DFT results

- In₃AgLa₂ (#25): r²SCAN La 5d partial density of states at the Fermi level per eV per La atom 0.97, La 4f partial density of states at the Fermi level per eV per La atom 0.077, Ag 4d partial density of states at the Fermi level per eV per Ag atom 0.049, In 5s partial density of states at the Fermi level per eV per In atom 0.016, In 5p partial density of states at the Fermi level per eV per In atom 0.33
- MoSi (#62): r²SCAN Mo 4d partial density of states at the Fermi level per eV per Mo atom 0.18, Si 3p partial density of states at the Fermi level per eV per Si atom 0.029
- PdCo₂ (#62): r²SCAN Co 3d partial density of states at the Fermi level per eV per Co atom 0.60, Pd 4d partial density of states at the Fermi level per eV per Pd atom 0.23
- ZnRu₂Ti₃ (#123): r²SCAN Ti 3d partial density of states at the Fermi level per eV per Ti atom 0.24, Ru 4d partial density of states at the Fermi level per eV per Ru atom 0.072, Zn 3d partial density of states at the Fermi level per eV per Zn atom 0.006
- IrTa₂Hf₂ (#139): r²SCAN Hf 5d partial density of states at the Fermi level per eV per Hf atom 0.72, Ta 5d partial density of states at the Fermi level per eV per Ta atom 0.98, Ir 5d partial density of states at the Fermi level per eV per Ir atom 0.44
- ordered SrPd₂Sb₁.₅As₀.₅ (#115): r²SCAN Sr 4d partial density of states at the Fermi level per eV per Sr atom 0.34, Pd 4d partial density of states at the Fermi level per eV per Pd atom 0.29, Sb 5s partial density of states at the Fermi level per eV per Sb atom 0.043, Sb 5p partial density of states at the Fermi level per eV per Sb atom 0.50, As 4s partial density of states at the Fermi level per eV per As atom 0.050, As 4p partial density of states at the Fermi level per eV per As atom 0.46
- RuFeTaGe (#216): r²SCAN Ta 5d partial density of states at the Fermi level per eV per Ta atom 0.19, Fe 3d partial density of states at the Fermi level per eV per Fe atom 0.45, Ru 4d partial density of states at the Fermi level per eV per Ru atom 0.32, Ge 4s partial density of states at the Fermi level per eV per Ge atom 0.013, Ge 4p partial density of states at the Fermi level per eV per Ge atom 0.14
- YNiBC (P4/nmm): r²SCAN Y 4d partial density of states at the Fermi level per eV per Y atom 0.20, Ni 3d partial density of states at the Fermi level per eV per Ni atom 0.21, B 2p partial density of states at the Fermi level per eV per B atom 0.10, C 2p partial density of states at the Fermi level per eV per C atom 0.082
- Ag₂Mg₁₀Ca (#69): r²SCAN Ca 3d partial density of states at the Fermi level per eV per Ca atom 1.26, Ag 4d partial density of states at the Fermi level per eV per Ag atom 0.043
- ZnAu₄PdMg₂ (#123): r²SCAN Pd 4d partial density of states at the Fermi level per eV per Pd atom 0.28, Au 5d partial density of states at the Fermi level per eV per Au atom 0.072, Zn 3d partial density of states at the Fermi level per eV per Zn atom 0.004
- SnCrSe₂ (#166): r²SCAN Cr 3d partial density of states at the Fermi level per eV per Cr atom 0.13, Sn 5s partial density of states at the Fermi level per eV per Sn atom 0.084, Sn 5p partial density of states at the Fermi level per eV per Sn atom 0.33, Se 4p partial density of states at the Fermi level per eV per Se atom 0.35
- Cu₃PdLa₂Ge₄ (#115): r²SCAN La 5d partial density of states at the Fermi level per eV per La atom 0.50, La 4f partial density of states at the Fermi level per eV per La atom 0.080, Pd 4d partial density of states at the Fermi level per eV per Pd atom 0.31, Cu 3d partial density of states at the Fermi level per eV per Cu atom 0.12, Ge 4s partial density of states at the Fermi level per eV per Ge atom 0.041, Ge 4p partial density of states at the Fermi level per eV per Ge atom 0.36
- Au₁₀Pt₂La (#69): r²SCAN La 5d partial density of states at the Fermi level per eV per La atom 0.47, La 4f partial density of states at the Fermi level per eV per La atom 0.068, Pt 5d partial density of states at the Fermi level per eV per Pt atom 0.45, Au 5d partial density of states at the Fermi level per eV per Au atom 0.10
- MgZr2Pt2 (P4/mbm): r²SCAN Zr 4d partial density of states at the Fermi level per eV per Zr atom 0.94, Pt 5d partial density of states at the Fermi level per eV per Pt atom 0.16
- Y6GeP2S3 (C2/m): r²SCAN Y 4d partial density of states at the Fermi level per eV per Y atom 0.40, Ge 4s partial density of states at the Fermi level per eV per Ge atom 0.002, Ge 4p partial density of states at the Fermi level per eV per Ge atom 0.14, P 3p partial density of states at the Fermi level per eV per P atom 0.065, S 3p partial density of states at the Fermi level per eV per S atom 0.056
- Nb4Co2C (Fd-3m): r²SCAN Nb 4d partial density of states at the Fermi level per eV per Nb atom 0.58, Co 3d partial density of states at the Fermi level per eV per Co atom 1.12, C 2p partial density of states at the Fermi level per eV per C atom 0.071
- MoZr (#74): r²SCAN Zr 4d partial density of states at the Fermi level per eV per Zr atom 0.77, Mo 4d partial density of states at the Fermi level per eV per Mo atom 0.81
- SnLaCa₂ (#123): r²SCAN Ca 3d partial density of states at the Fermi level per eV per Ca atom 0.31, La 5d partial density of states at the Fermi level per eV per La atom 1.05, La 4f partial density of states at the Fermi level per eV per La atom 0.079, Sn 5s partial density of states at the Fermi level per eV per Sn atom 0.004, Sn 5p partial density of states at the Fermi level per eV per Sn atom 0.15
- Pt₆WMg (#225): r²SCAN W 5d partial density of states at the Fermi level per eV per W atom 2.05, Pt 5d partial density of states at the Fermi level per eV per Pt atom 0.49
- InPd₂Sc₂ (#127): r²SCAN Sc 3d partial density of states at the Fermi level per eV per Sc atom 0.56, Pd 4d partial density of states at the Fermi level per eV per Pd atom 0.090, In 5s partial density of states at the Fermi level per eV per In atom 0.029, In 5p partial density of states at the Fermi level per eV per In atom 0.45
- Sr3Bi2O (Pbam): r2SCAN+rVV10 Sr 4d partial density of states at the Fermi level per eV per Sr atom 0.031, Bi 6s partial density of states at the Fermi level per eV per Bi atom 0.010, Bi 6p partial density of states at the Fermi level per eV per Bi atom 0.072, O 2p partial density of states at the Fermi level per eV per O atom 0.005
- Mn2GeC (P63/mmc): r²SCAN Mn 3d partial density of states at the Fermi level per eV per Mn atom 0.17, Ge 4s partial density of states at the Fermi level per eV per Ge atom 0.005, Ge 4p partial density of states at the Fermi level per eV per Ge atom 0.062, C 2p partial density of states at the Fermi level per eV per C atom 0.032
- ordered Hg₀.₅Cd₀.₅Se (#160): r2SCAN+rVV10 Hg 5d partial density of states at the Fermi level per eV per Hg atom 0.001, Cd 4d partial density of states at the Fermi level per eV per Cd atom 0.00, Se 4p partial density of states at the Fermi level per eV per Se atom 0.003
- CsCl-type AlGd (#221): r²SCAN Gd 5d partial density of states at the Fermi level per eV per Gd atom 0.18, Gd 4f partial density of states at the Fermi level per eV per Gd atom 0.027, Al 3p partial density of states at the Fermi level per eV per Al atom 0.11